Calculated properties

Compound & Symmetry & Case & Theory & Remark & Energy of formation [eV] \\
\hline
MgLaSn & P31m & neutral Sn vacancy (next to 3 La and 6 Mg), supercell size: 27 atoms, reference: pure elements & optB88-vdW & doubtful: it includes the strain energy of another functional's geometry & 1.4 \\
Hf$_{3}$Au$_{5}$ & P4/mmm & neutral Au vacancy (site 3 of 3), 32-atom host supercell, Au-rich regime & PET-OMat-S (machine-learned potential) & - & 1.5 \\
Cd$_{5}$ZnSe$_{3}$Te$_{3}$ & P3m1 & neutral Te vacancy (site 1 of 3), supercell size: 36 atoms, reference: pure elements & DFT (LDA) & doubtful: it includes the strain energy of another functional's geometry & 2.9 \\
ScNi$_{2}$Zn & P4/mmm & neutral Ni vacancy, supercell size: 32 atoms, reference: pure elements & OFR2 & doubtful: it includes the strain energy of another functional's geometry & 1.1 \\
Ba$_{8}$RhPt$_{3}$ & R-3m & neutral O interstitial, supercell size: 24 atoms, reference: pure elements & MS0 & doubtful: it includes the strain energy of another functional's geometry & -3.8 \\
Ti$_{3}$Te & Pm-3n & neutral Ti vacancy, 32-atom host supercell, Ti-rich regime & DFT (r2SCAN) & - & 1.1 \\
CuFeCo4Se8 & I-4m2 & neutral Fe-on-Co antisite, 28-atom cell, from the pure elements & DFT-PBEsol & not the ground state; doubtful & 0.2 \\
Ca2LaTaO6 & R-3 & neutral La-on-Ca antisite, 30-atom cell, from the pure elements & DFT-PBEsol & - & 0.6 \\
Zr$_{2}$Ti$_{4}$MoN$_{7}$ & P-1 & neutral N vacancy (next to 2 Mo and 4 Ti), supercell size: 42 atoms, reference: pure elements & hybrid DFT (HSE06) & doubtful: it includes the strain energy of another functional's geometry & 0.7 \\
FeIrB & Fdd2 & neutral B vacancy, 24-atom cell, from the pure elements & hybrid DFT (HSE06) & doubtful: it includes the strain energy of another functional's geometry & 1.2 \\
Cu$_{3}$Zn & C2/m & neutral Zn vacancy, 32-atom host supercell, Zn-rich regime & SOGGA11 & doubtful: it includes the strain energy of another functional's geometry & 0.5 \\
RbCaVCl$_{6}$ & P312 & neutral vanadium self-interstitial, supercell size: 27 atoms, reference: pure elements & DFT-PBEsol & - & -0.3 \\